At the r²SCAN level, a Ga atom (neighbours O at 1.81, 1.85 and 1.99 Å; H at 1.55 Å; nearest metal Zn at 2.70 Å; 1.55 Å from the defect) at interstitial H (charge -1; as H on metal; nearest metals Ga at 1.6 Å, Zn at 3.0 Å, In at 3.0 Å, Zn at 3.1 Å and Ga at 3.2 Å) in amorphous InGaZnO4 quenched at 270 K/ps (remark: not checked against measurements; a learned potential made the glass; usually not the lowest form at this charge; includes a lasting rearrangement of the glass; without the cell's charged background, about 0.2 eV higher per unit of positive charge; with the core hole its sign may differ) shows a Ga 1s XPS binding energy shift (initial-state approximation) referenced to the mean of all Ga sites in the defect-free film of -0.12 eV and a Ga 1s binding energy shift in the initial-state approximation, relative to the same atom without the defect of 0.14 eV.